Simulation summary

At the DFT (LDA) level, neutral antisite Ti on the Cr sublattice in Cr$_4$TaTi [F-43m] (24 atoms per supercell, pure elements as reference) (remark: doubtful: it includes the strain energy of another functional's geometry) shows a ΔE$_f$ of -0.02 eV.
At the DFT (r2SCAN) level, a neutral Mg vacancy in Co$_9$Mg$_2$Ca [R-3m] (36 atoms per supercell, pure elements as reference) shows a ΔE$_f$ of 2.51 eV.
According to r2SCAN+rVV10, a neutral Nb vacancy (site 1 of 2) in MoWNb$_2$Se$_8$ [P1] (24 atoms per supercell, pure elements as reference) has a ΔE$_f$ of 5.28 eV.
At the DFT (PBEsol) level, a neutral Zn-on-Ti antisite (14-fold site) in Ti4ZnN2 [Cmcm] (42-atom cell, from the pure elements) shows a ΔE$_f$ of 2.09 eV.
At the DFT (PBEsol) level, neutral antisite As on the Ga sublattice (next to 2 As and 2 Sb) in Al$_2$Ga$_2$AsSb$_3$ [Pmm2] (32 atoms per supercell, pure elements as reference) shows a ΔE$_f$ of 1.31 eV.
According to rev-vdW-DF2, a neutral Si-on-Ge antisite (site 1 of 7) in Sn3Ge7Si6 [Cm] (48-atom cell, from the pure elements) (remark: doubtful: it includes the strain energy of another functional's geometry) has a ΔE$_f$ of 0.04 eV.
At the r2SCAN+D3(BJ) level, a neutral H vacancy in LaOH [R-3m] (24-atom cell, from the pure elements) shows a ΔE$_f$ of 1.40 eV.
According to optB88-vdW, a neutral Pd vacancy (site 3 of 5) in ZnPd$_{14}$Nb [P4/mmm] (32 atoms per supercell, pure elements as reference) (remark: doubtful: it includes the strain energy of another functional's geometry) has a ΔE$_f$ of 1.42 eV.
At the DFT (r2SCAN) level, a neutral Ge-on-Ni antisite in LaNiRuGe2 [I-4m2] (25-atom cell, from the pure elements) shows a ΔE$_f$ of 1.69 eV.
At the rVV10 level, a neutral S vacancy (site 6 of 7) in Nb2Sn2S7Se [P3m1] (36-atom cell, from the pure elements) shows a ΔE$_f$ of 2.29 eV.
According to optPBE-vdW, a neutral Mn vacancy in MnSe$_2$O$_5$ [C2/c] (32 atoms per supercell, pure elements as reference) (remark: doubtful: it includes the strain energy of another functional's geometry) has a ΔE$_f$ of 2.56 eV.
According to BEEF-vdW, a neutral Ni vacancy (site 2 of 3) in Ni$_5$Mn$_2$Ge [Pbam] (32 atoms per supercell, pure elements as reference) (remark: doubtful: it includes the strain energy of another functional's geometry) has a ΔE$_f$ of 1.17 eV.